crystal & case & method & remark & result \\
\hline
dissociation of adsorbed AlI$_{3}$ into adsorbed AlI$_{2}$ and I on Mo(111) & - & harmonic transition-state theory on rev-vdW-DF2 & this method missed its lab check on barriers; it probably has a faster way to split & log10 of the forward rate constant in s⁻¹ at 200 °C 11.5; log10 of the forward rate constant in s⁻¹ at 300 °C 11.6; log10 of the forward rate constant in s⁻¹ at 400 °C 11.7; log10 of the reverse rate constant in s⁻¹ at 300 °C, per site at unit coverages 6.0; log10 of the reaction probability per incident gas molecule at 300 °C 0.0 \\
AlH(CH$_{3}$)$_{2}$* fragmentation step giving AlH(CH$_{3}$)* + CH$_{3}$* on an IrAl(110) slab with an Al/Ir mixed termination & - & harmonic transition-state theory on optB88-vdW//rev-vdW-DF2 & the same calculation in rev-vdW-DF2 missed its lab check on barriers; a bond is so stretched that an adsorbate may be little more than its pieces; it probably has a faster way to split & log10 of the forward rate constant in s⁻¹ at 200 °C 7.4; log10 of the forward rate constant in s⁻¹ at 300 °C 8.1; log10 of the forward rate constant in s⁻¹ at 400 °C 8.7; log10 of the reverse rate constant in s⁻¹ at 300 °C, per site at unit coverages 5.7 \\
reaction ZrI4* + Si* → ZrI3* + SiI* on Si-terminated ZrSi2(021) (axes c < a < b) & - & harmonic transition-state theory on optB88-vdW//rev-vdW-DF2 & the same calculation in rev-vdW-DF2 missed its lab check on barriers & 200 °C forward rate constant per site at unit coverages, log10(k/s⁻¹) 8.6; 300 °C forward rate constant per site at unit coverages, log10(k/s⁻¹) 9.2; 400 °C forward rate constant per site at unit coverages, log10(k/s⁻¹) 9.6; log10 of the reverse rate constant in s⁻¹ at 300 °C, per site at unit coverages 7.4 \\
Zn(C$_{2}$H$_{5}$)(hfac)(a) → Zn(C$_{2}$H$_{5}$)(a) + hfac(a) on the rhodium (111) surface & hfac: hexafluoroacetylacetonate & harmonic transition-state theory on rev-vdW-DF2 & this method missed its lab check on barriers & log10 of the forward rate constant in s⁻¹ at 200 °C 10.9; log10 of the forward rate constant in s⁻¹ at 300 °C 11.3; log10 of the forward rate constant in s⁻¹ at 400 °C 11.5; log10 of the reverse rate constant in s⁻¹ at 300 °C, per site at unit coverages 11.5; log10 of the reaction probability per incident gas molecule at 300 °C 0.0 \\